Compound, Symmetry, Case, Method, Remark, Formation energy E_f [eV]
ordered HfSnS1.5Se2.5, P3m1, "neutral native Hf interstitial, 36-atom cell, from the pure elements", rSCAN, doubtful: it includes the strain energy of another functional's geometry, -1.97
Nb3WSi2C6, P3m1, "neutral Si vacancy (site 1 of 2), 36-atom cell, from the pure elements", r2SCAN, -, 3.74
RuSbP, Pmn21, "neutral vacancy on the Ru sublattice, 24-atom cell, from the pure elements", LDA, doubtful: it includes the strain energy of another functional's geometry, 3.27
RbNiC2N2Cl, I4/mmm, "neutral Cl on the N site, 28-atom cell, from the pure elements", r2SCAN, -, 5.41